According to harmonic transition-state theory on RPBE//rev-vdW-DF2, surface decomposition of CoI2* to CoI* + I* on the Si termination of CoSi2(111) has a log10 kf(200 °C) in s⁻¹ of 9.0, a log10 kf(300 °C) in s⁻¹ of 9.6, a log10 kf(400 °C) in s⁻¹ of 10.0 and a log10 of the reverse rate coefficient in s⁻¹ per surface site at 300 °C, for unit coverages of the reacting species of 8.6.

According to harmonic transition-state theory on RPBE//rev-vdW-DF2, the reaction HCl* + O* → OH* + Cl* on Ru(0001) (remark: a lower minimum lies just before the saddle) has a log10 k_fwd (s⁻¹ per site, unit coverages) at 200 °C of 12.3, a log10 k_fwd (s⁻¹ per site, unit coverages) at 300 °C of 12.2 and a log10 k_fwd (s⁻¹ per site, unit coverages) at 400 °C of 12.1.

According to harmonic transition-state theory on RPBE//rev-vdW-DF2, Al–N(CH3)2 bond cleavage, Al(N(CH3)2)* → Al* + N(CH3)2*, on Al/Co-terminated CoAl (110) has a log10 kf(200 °C) in s⁻¹ of -7.2, a log10 kf(300 °C) in s⁻¹ of -4.0, a log10 kf(400 °C) in s⁻¹ of -1.7 and a log10 of the reverse rate coefficient in s⁻¹ per surface site at 300 °C, for unit coverages of the reacting species of 9.0.

According to harmonic transition-state theory on RPBE//rev-vdW-DF2, the loss of one I atom from adsorbed RhI2 to the Rh(111) surface, leaving RhI* and I* (remark: the saddle has no imaginary mode on a rigid slab) has a log10 kf(200 °C) in s⁻¹ of 9.1, a log10 kf(300 °C) in s⁻¹ of 9.7, a log10 kf(400 °C) in s⁻¹ of 10.1 and a log10 of the reverse rate coefficient in s⁻¹ per surface site at 300 °C, for unit coverages of the reacting species of 11.7.

According to harmonic transition-state theory on rev-vdW-DF2, the reaction Ir(cyclo[CCH2CH2CHCHCH2CH2CH])(MeCp)* → Ir(MeCp)* + cyclo[CCH2CH2CHCHCH2CH2CH]* on Ir(111) precovered with 5.0 O per nm² (supercell area of 1.61 nm²) (remark: this method missed its lab check on clean surfaces' barriers; only an estimate, as no saddle converged) has a log10 kf(200 °C) in s⁻¹ of -8.6, a log10 kf(300 °C) in s⁻¹ of -4.7, a log10 kf(400 °C) in s⁻¹ of -2.1 and a log10 of the reverse rate coefficient in s⁻¹ per surface site at 300 °C, for unit coverages of the reacting species of -9.2.

According to harmonic transition-state theory on RPBE//rev-vdW-DF2, the loss of one H atom from adsorbed H2O to the Pt(111) surface, leaving OH* and H* has a log10 kf(200 °C) in s⁻¹ of 2.4, a log10 kf(300 °C) in s⁻¹ of 3.9, a log10 kf(400 °C) in s⁻¹ of 5.0, a log10 of the reverse rate coefficient in s⁻¹ per surface site at 300 °C, for unit coverages of the reacting species of 11.5 and a log10 of the fraction of gas-phase collisions with the surface that lead to reaction at 300 °C of -11.2.

At the harmonic transition-state theory on optB88-vdW//rev-vdW-DF2 level, RuSi(110) (CsCl type, Ru/Si-terminated): cyclo[CH(SiI2)CHCHCHCH]* → cyclo[CH(SiI)CHCHCHCH]* + I* (remark: the same calculation in rev-vdW-DF2 missed its lab check on barriers) shows a log10 kf(200 °C) in s⁻¹ of 9.8, a log10 kf(300 °C) in s⁻¹ of 10.3, a log10 kf(400 °C) in s⁻¹ of 10.6 and a log10 of the reverse rate coefficient in s⁻¹ per surface site at 300 °C, for unit coverages of the reacting species of 7.7.

According to harmonic transition-state theory on rev-vdW-DF2, the reaction SiHI* → SiH* + I* on Si-terminated TaSi2(10-12) (remark: this method missed its lab check on barriers) has a log10 kf(200 °C) in s⁻¹ of 7.1, a log10 kf(300 °C) in s⁻¹ of 8.1 and a log10 kf(400 °C) in s⁻¹ of 8.8.

At the harmonic transition-state theory on RPBE//rev-vdW-DF2 level, the H-elimination step cyclo[CH2CH2CH2CH2CH2]* → cyclo[CH2CH2CH2CH2CH]* + H* on an Mo(321) slab (remark: the reactant is unbound in this method, so this means little) shows a log10 kf(200 °C) in s⁻¹ of 8.2, a log10 kf(300 °C) in s⁻¹ of 8.9 and a log10 kf(400 °C) in s⁻¹ of 9.5.

According to harmonic transition-state theory on r2SCAN+rVV10//rev-vdW-DF2, the reaction CCHCHCC* → CHCC* + CHC* on Al/Ni-terminated NiAl(110) (remark: the same calculation in rev-vdW-DF2 missed its lab check on barriers) has a log10 kf(200 °C) in s⁻¹ of -1.1, a log10 kf(300 °C) in s⁻¹ of 1.4, a log10 kf(400 °C) in s⁻¹ of 3.2 and a log10 of the reverse rate coefficient in s⁻¹ per surface site at 300 °C, for unit coverages of the reacting species of 6.1.

At the harmonic transition-state theory on optB88-vdW//rev-vdW-DF2 level, the surface reaction SiHN(C(CH3)(NCH(CH3)2))(CH(CH3)2)(ads) → iPr-amd(ads) + SiH(ads) on Cu(111) (iPr-amd: N,N'-diisopropylacetamidinate) (remark: the same calculation in rev-vdW-DF2 missed its lab check on barriers) shows a log10 kf(200 °C) in s⁻¹ of 7.3, a log10 kf(300 °C) in s⁻¹ of 8.2, a log10 kf(400 °C) in s⁻¹ of 8.9 and a log10 of the reverse rate coefficient in s⁻¹ per surface site at 300 °C, for unit coverages of the reacting species of 10.1.

At the harmonic transition-state theory on rev-vdW-DF2 level, the surface reaction Ni(CH2CHCH2)2_ads + H_ads → Ni(CH2CHCH2)_ads + CH3CHCH2_ads on Si-terminated NiSi2(111) (remark: this method missed its lab check on barriers; the saddle is only one stage's, and another may be higher; DFT didn't follow the whole path) shows a log10 k_fwd (s⁻¹ per site, unit coverages) at 200 °C of 6.2, a log10 k_fwd (s⁻¹ per site, unit coverages) at 300 °C of 7.5, a log10 k_fwd (s⁻¹ per site, unit coverages) at 400 °C of 8.5 and a log10 of the reverse rate coefficient in s⁻¹ per surface site at 300 °C, for unit coverages of the reacting species of 2.3.

According to harmonic transition-state theory on rev-vdW-DF2, the reaction dmap* + H2O* → Hdmap* + OH* on Ni(111) (Hdmap: 1-dimethylamino-2-propanol, dmap: 1-dimethylamino-2-propoxide) (remark: this method missed its lab check on barriers) has a log10 k_fwd (s⁻¹ per site, unit coverages) at 200 °C of 7.0, a log10 k_fwd (s⁻¹ per site, unit coverages) at 300 °C of 7.7, a log10 k_fwd (s⁻¹ per site, unit coverages) at 400 °C of 8.2 and a log10 of the reverse rate coefficient in s⁻¹ per surface site at 300 °C, for unit coverages of the reacting species of 11.3.

According to harmonic transition-state theory on r2SCAN+rVV10//rev-vdW-DF2, dissociation of adsorbed CH2OH into HCHO* and H* on Si-terminated t-MoSi2(112) (tetragonal) (remark: the same calculation in rev-vdW-DF2 missed its lab check on barriers) has a log10 kf(200 °C) in s⁻¹ of 2.8, a log10 kf(300 °C) in s⁻¹ of 4.4, a log10 kf(400 °C) in s⁻¹ of 5.5 and a log10 of the reverse rate coefficient in s⁻¹ per surface site at 300 °C, for unit coverages of the reacting species of -1.5.

According to harmonic transition-state theory on r2SCAN+rVV10//rev-vdW-DF2, the reaction cyclo[CH2CH2CH2CHCHCH]* → chd* + H* on Si-terminated tetragonal WSi2(112) (chd: 1,3-cyclohexadiene) (remark: the same calculation in rev-vdW-DF2 missed its lab check on barriers; the barrier may be too low, as DFT didn't follow the whole path) has a log10 kf(200 °C) in s⁻¹ of 5.1, a log10 kf(300 °C) in s⁻¹ of 6.4, a log10 kf(400 °C) in s⁻¹ of 7.3 and a log10 of the reverse rate coefficient in s⁻¹ per surface site at 300 °C, for unit coverages of the reacting species of 1.7.

According to harmonic transition-state theory on r2SCAN+rVV10//rev-vdW-DF2, TiI* + H* → Ti* + HI* on TiN(100) (mixed N/Ti termination) (remark: the same calculation in rev-vdW-DF2 missed its lab check on barriers; no saddle, and the path may rise further) has a log10 k_fwd (s⁻¹ per site, unit coverages) at 200 °C of -16.5, a log10 k_fwd (s⁻¹ per site, unit coverages) at 300 °C of -11.2 and a log10 k_fwd (s⁻¹ per site, unit coverages) at 400 °C of -7.5.

At the harmonic transition-state theory on optB88-vdW//rev-vdW-DF2 level, dissociation of adsorbed N2 into 2 N adatoms on the Al-terminated Al3Ta(110) surface (remark: the same calculation in rev-vdW-DF2 missed its lab check on barriers) shows a log10 kf(200 °C) in s⁻¹ of 11.9, a log10 kf(300 °C) in s⁻¹ of 12.1, a log10 kf(400 °C) in s⁻¹ of 12.3, a log10 of the reverse rate coefficient in s⁻¹ per surface site at 300 °C, for unit coverages of the reacting species of -3.0 and a log10 of the fraction of gas-phase collisions with the surface that lead to reaction at 300 °C of -3.6.

According to harmonic transition-state theory on optB88-vdW//rev-vdW-DF2, the fragmentation of adsorbed SiI2OCH(CH3)2 into CH3CH(CH3)O and SiI2 adspecies on Si-terminated TiSi2(111), Strukturbericht C54 (remark: the same calculation in rev-vdW-DF2 missed its lab check on barriers) has a log10 kf(200 °C) in s⁻¹ of 7.2, a log10 kf(300 °C) in s⁻¹ of 8.3, a log10 kf(400 °C) in s⁻¹ of 9.0 and a log10 of the reverse rate coefficient in s⁻¹ per surface site at 300 °C, for unit coverages of the reacting species of 10.7.

According to harmonic transition-state theory on optB88-vdW//rev-vdW-DF2, the conversion of adsorbed NiCl2 and adsorbed SiI3 into adsorbed NiCl and adsorbed SiClI3 on Ni/Si-terminated NiSi(111) (remark: the same calculation in rev-vdW-DF2 missed its lab check on barriers; further bonds break past the saddle) has a log10 k_fwd (s⁻¹ per site, unit coverages) at 200 °C of 2.5, a log10 k_fwd (s⁻¹ per site, unit coverages) at 300 °C of 4.4 and a log10 k_fwd (s⁻¹ per site, unit coverages) at 400 °C of 5.7.

According to harmonic transition-state theory on r2SCAN+rVV10//rev-vdW-DF2, the reaction Al(C2H5)(hfac)* → Al(hfac)* + C2H5* on Al-terminated θ-CuAl2(001) (hfac: hexafluoroacetylacetonate) (remark: the same calculation in rev-vdW-DF2 missed its lab check on barriers) has a log10 kf(200 °C) in s⁻¹ of -0.7, a log10 kf(300 °C) in s⁻¹ of 1.6, a log10 kf(400 °C) in s⁻¹ of 3.3 and a log10 of the reverse rate coefficient in s⁻¹ per surface site at 300 °C, for unit coverages of the reacting species of 8.6.

According to harmonic transition-state theory on RPBE//rev-vdW-DF2, O* + HBr* → Br* + OH* on W(110) (remark: no saddle, as the path falls straight to the products) has a log10 k_fwd (s⁻¹ per site, unit coverages) at 200 °C of 12.0, a log10 k_fwd (s⁻¹ per site, unit coverages) at 300 °C of 11.9, a log10 k_fwd (s⁻¹ per site, unit coverages) at 400 °C of 11.9 and a log10 of the reverse rate coefficient in s⁻¹ per surface site at 300 °C, for unit coverages of the reacting species of 4.7.

At the harmonic transition-state theory on RPBE//rev-vdW-DF2 level, the reaction Al(C2H5)(Cp)* → Al(C2H5)* + (Cp)* on Al-terminated Al3Ti(110) (remark: the saddle has no imaginary mode on a rigid slab) shows a log10 kf(200 °C) in s⁻¹ of 10.7, a log10 kf(300 °C) in s⁻¹ of 11.0, a log10 kf(400 °C) in s⁻¹ of 11.2 and a log10 of the reverse rate coefficient in s⁻¹ per surface site at 300 °C, for unit coverages of the reacting species of 7.4.

At the harmonic transition-state theory on RPBE//rev-vdW-DF2 level, Br loss from adsorbed MoOBr4 to give MoOBr3* and Br* on β-Mo2N(001) with Mo/N termination shows a log10 kf(200 °C) in s⁻¹ of 12.4, a log10 kf(300 °C) in s⁻¹ of 12.4, a log10 kf(400 °C) in s⁻¹ of 12.4, a log10 of the reverse rate coefficient in s⁻¹ per surface site at 300 °C, for unit coverages of the reacting species of 4.2 and a log10 of the fraction of gas-phase collisions with the surface that lead to reaction at 300 °C of 0.0.

At the harmonic transition-state theory on RPBE//rev-vdW-DF2 level, dissociation of adsorbed CH2CHCH2 into adsorbed CH2CCH2 and an adsorbed H atom on Si-terminated IrSi(011) (axes b < a < c) shows a log10 kf(200 °C) in s⁻¹ of -0.1, a log10 kf(300 °C) in s⁻¹ of 2.2, a log10 kf(400 °C) in s⁻¹ of 3.9 and a log10 of the reverse rate coefficient in s⁻¹ per surface site at 300 °C, for unit coverages of the reacting species of 8.0.

At the harmonic transition-state theory on r2SCAN+rVV10//rev-vdW-DF2 level, the dissociation of adsorbed CH3NH into adsorbed CH3N and H on the Co/Si-terminated CoSi(100) surface (remark: the same calculation in rev-vdW-DF2 missed its lab check on barriers; the slab's lower magnetic state isn't used) shows a log10 kf(200 °C) in s⁻¹ of -1.2, a log10 kf(300 °C) in s⁻¹ of 1.3, a log10 kf(400 °C) in s⁻¹ of 3.2 and a log10 of the reverse rate coefficient in s⁻¹ per surface site at 300 °C, for unit coverages of the reacting species of 5.0.

According to harmonic transition-state theory on optB88-vdW//rev-vdW-DF2, the bond scission of adsorbed SiCl3CH3 that gives CH3* and SiCl3* on the Si-terminated (110) surface of Mo3Si (remark: the same calculation in rev-vdW-DF2 missed its lab check on barriers; only an estimate, as no saddle converged; further bonds break past the saddle) has a log10 kf(200 °C) in s⁻¹ of -1.6, a log10 kf(300 °C) in s⁻¹ of 0.9, a log10 kf(400 °C) in s⁻¹ of 2.6, a log10 of the reverse rate coefficient in s⁻¹ per surface site at 300 °C, for unit coverages of the reacting species of -5.1 and a log10 of the fraction of gas-phase collisions with the surface that lead to reaction at 300 °C of -10.6.